DFT results

monoclinic LiN2Nb (space group No. 11) | TASK | theoretical band gap 1.8 eV